| crystal | symmetry | method | remark | E_f [eV atom⁻¹] |
|---|---|---|---|---|
| ZrNbAs | P4/nmm | HSE06 hybrid DFT | doubtful: it includes the strain energy of another functional's geometry | -1.00 |
| NiSiO3 | R-3 | RPA@r2SCAN | - | -2.20 |